Computed values

At the PBEsol level, a neutral N vacancy (next to 3 Al and 1 Sc) in Sc2GaAl5N8 [Cm] (32-atom cell) (remark: doubtful) shows a total spin magnetic moment of the cell of 0.125 Bohr magnetons and a maximum local spin moment of 0.016 Bohr magnetons. At the HSE06 level, Bi at the Sr position ($\mathrm{Bi_{Sr}}$) in B1 SrO (site fraction 1/16) (remark: doubtful) shows a total spin magnetic moment of the cell of 0.250 Bohr magnetons and a maximum local spin moment of 0.071 Bohr magnetons. At the optB86b-vdW level, As at the S position ($\mathrm{As_{S}}$) (next to 1 Ag, 1 Ge and 2 Rh) in AgRhGeS$_4$ [Imma, no. 74] (site fraction 1/16) (remark: doubtful) shows a total spin magnetic moment of the cell of 0.002 Bohr magnetons and a maximum local spin moment of 0.000 Bohr magnetons. At the r²SCAN level, a neutral Cu vacancy ($\mathrm{V_{Cu}}$) in gillardite (H$_6$Cu$_3$NiO$_6$Cl$_2$) (36-atom supercell) shows a total spin magnetic moment of the cell of 7 Bohr magnetons and a maximum local spin moment of 0.967 Bohr magnetons.